Calculated properties

compound; space group; system; functional; remark; result
initially clean Cu(110) with 1.4 S atoms added per nm²; -; recoil ejection of S from the surface, primary knock-on atom S in the topmost position, 5 S–Cu bonds to the slab, directed along the normal toward vacuum, 0.72 nm² cell, 0 K; PBEsol on r2SCAN geometries; the same calculation in r2SCAN missed its lab check on differences between elements' cohesive energies; frozen-atom removal energy (to take neutral S far away with every atom frozen) 5.65 eV
rutile SnO2; P42/mnm; Ca on Sn's site, charge -1, spin 1/2, about Cs symmetry, nucleus: Sn with 6 O at 2.06 to 2.08 Å, 3.58 Å from the atom with the most spin; HSE; the isotropic part lacks core polarization; "isotropic ¹¹⁹Sn hyperfine coupling a 11.9 MHz; axial ¹¹⁹Sn hyperfine coupling b (A∥ = a + 2b) -0.49 MHz"
thermal ALD of TiSi on Si-terminated TiSi(210) (axes b < c < a) from Ti(N(CH3)2)3Cp, then SiCl4, then H2; -; doses: 10 Pa for 2 s then 100 Pa for 10 s then 100 Pa for 10 s, with 5 s purges; a mean-field microkinetic model on rev-vdW-DF2 (worse than guessing on published processes); "this model missed its lab check; the model has no sink for the precursor's carbon, so any that stays limits growth; some by-products' volatility is assumed; no growth of TiSi, with solid TiN favoured; that may be false, as this functional puts deposition too far uphill"; "net Si growth per cycle (100 °C) 0.00 atoms/nm²; net Ti growth per cycle (100 °C) 0.00 atoms/nm²; net Si growth per cycle (400 °C) 0.028 atoms/nm²; net Ti growth per cycle (400 °C) 0.028 atoms/nm²"
wurtzite-structure GaN containing 12.5 at.% calcium and 12.5 at.% germanium relative to total cations; -; 0 GPa, Ga₃₆Ca₆Ge₆N₄₈ quasirandom supercell, single configuration, one polar domain; GGA-PBEsol; not checked against measurements; "piezoelectric constant e33 0.85 C/m²; piezoelectric constant e31 -0.39 C/m²; piezoelectric constant e15 -0.31 C/m²; piezoelectric constant e31,f of a clamped film -0.67 C/m²"
Ag_5 cluster on 1L-MoSe₂; -; non-reacted adsorption configuration; GGA-PBEsol; "the same calculation in r2SCAN+rVV10 missed its lab check; the flat form isn't level"; energy of the heaped or upright form less the flat-lying form -0.03 eV
gas-phase reaction Nb(CH₃O)₂Cl₃ + CH₃OH → Nb(CH₃O)₃Cl₂ + HCl; -; -; CCSD(T)//ωB97X-D3(BJ); the same calculation in ωB97M-V missed its lab check on transition metals' reaction enthalpies; reaction enthalpy at 298 K -10.1 kJ/mol
amorphous indium zinc oxide with an atomic In:Zn ratio of 1:5; -; "In atom (with a share of the trapped electrons; neighbours O at 2.16, 2.18, 2.18 and 2.29 Å; nearest metal Zn at 2.65 Å; 2.1 Å from the defect) at an O vacancy holding one H (charge -1; as H on metal; the missing O was bonded to 1 In and 3 Zn; nearest metals Zn at 1.6 Å, Zn at 1.9 Å, In at 2.1 Å, Zn at 2.5 Å and Zn at 3.1 Å)"; r2SCAN ΔSCF; "not checked against measurements; a learned potential made the glass; it may ionize in a larger cell; metals trap two of the electrons, and in HSE06 such forms are almost never as stable as charge +1; without the cell's charged background, about 0.2 eV higher per unit of positive charge"; core-level In 3d binding-energy shift (relative to its element's mean in the defect-free film) -0.64 eV
gaseous Se(NH2)2; -; name: diamidoselenium; binary-encounter-Bethe (BEB) theory on G0W0 levels//ωB97X-D3(BJ); not checked against measurements; "electron-impact ionization rate coefficient (Maxwellian electrons, kT = 2 eV) 4.9e-16 m³/s; electron-impact ionization rate coefficient (Maxwellian electrons, kT = 3 eV) 3.3e-15 m³/s; electron-impact ionization rate coefficient (Maxwellian electrons, kT = 5 eV) 1.8e-14 m³/s; electron-impact ionization rate coefficient (Maxwellian electrons, kT = 10 eV) 8e-14 m³/s"